[r2SCAN meta-GGA] ZrIrAs (P-62m), (10-10) surface, 5.7 Å film (remark: doubtful: it includes the strain energy of another functional's geometry): surface energy γ = 1.77 J/m²
[HSE03] URh2Ge2 (P4/nmm, No. 129), (100) surface, 6.2-Å-thick slab (remark: not the ground state; doubtful: it includes the strain energy of another functional's geometry): surface energy γ = 1.51 J/m²
[r2SCAN meta-GGA] NiBi2 (Pa-3, No. 205), (110) surface, 4.6-Å-thick slab: surface energy γ = 0.34 J/m²
[DFT (PBEsol)] Au3Ag3Ga (P63/m, No. 176), (0001) surface, 11.8-Å-thick slab: surface energy γ = 0.95 J/m²
[MACE-MPA-0 (machine-learned potential)] Sc2BiS (R-3m, No. 166), (11-20) surface, 3.8-Å-thick slab: surface energy γ = 0.66 J/m²
[DFT-LDA] CaZnO2 (Pnma, No. 62), (001) surface, 16.0-Å-thick slab (remark: doubtful: it includes the strain energy of another functional's geometry): surface energy γ = 1.37 J/m²
[HSE06 hybrid DFT] HfCuGe2 (P4/nmm, No. 129), (100) surface, 5.6-Å-thick slab (remark: doubtful: it includes the strain energy of another functional's geometry): surface energy γ = 1.89 J/m²
[r2SCAN meta-GGA] Rb2AgVSe4 (Fddd), (100) surface, 4.4 Å film: surface energy γ = 0.67 J/m²
[HSE06 hybrid DFT] orthorhombic antiperovskite Sr3SiO, (100) surface, 7.1-Å-thick slab: surface energy γ = 0.56 J/m²
[HSE06 hybrid DFT] BaSc2S3 (P-3m1, No. 164), (11-20) surface, 5.7-Å-thick slab (remark: doubtful: it includes the strain energy of another functional's geometry): surface energy γ = 0.75 J/m²
[SevenNet-l3i5 (machine-learned potential)] La6ZnIn (I4/mmm, No. 139), (100) surface, 10.6-Å-thick slab: surface energy γ = 0.39 J/m²
[DFT (PBEsol)] TiPdNiAl (F-43m, No. 216), (110) surface, 6.4-Å-thick slab: surface energy γ = 1.78 J/m²
[r2SCAN meta-GGA] MgMn2F6 (R-3, No. 148), (10-11) surface, 9.2-Å-thick slab: surface energy γ = 0.42 J/m²
[HSE06 hybrid DFT] Sr3CaS4 (P4/mmm, No. 123), (110) surface, 5.9-Å-thick slab: surface energy γ = 0.40 J/m²
[r2SCAN+rVV10+SOC] Pb4CdS5 (I4, No. 79), (110) surface, 12.9-Å-thick slab (remark: doubtful: it includes the strain energy of another functional's geometry): surface energy γ = 0.38 J/m²
[vdW-DF2] Ir2S3 (Pbcn, No. 60), (010) surface, 12.0-Å-thick slab (remark: doubtful: it includes the strain energy of another functional's geometry): surface energy γ = 1.17 J/m²